First-principles data

The reaction O-TaCl4* + H → O-TaCl3* + HCl (ligand's removal by a hydrogen atom; following O-H* + TaCl5 → O-TaCl4* + HCl; the grafted Ta is bonded to one O and one OH of the surface) on (101) face of α-cristobalite (SiO$_{2}$) bearing 4.9 single silanols (≡Si–OH) per square nanometre (periodic cell with a 1.63 nm² cross section) was studied in HSE06-D3(BJ)//r2SCAN+rVV10 (remark: not checked against measurements), where its activation barrier (from the adsorbed state) equals 0.15 eV, its transition-state energy (relative to the separated reactants) equals 0.12 eV, its reverse barrier (from the adsorbed products) equals 1.09 eV and its overall barrier (largest rise from any state to a later one, desorption included) equals 0.15 eV.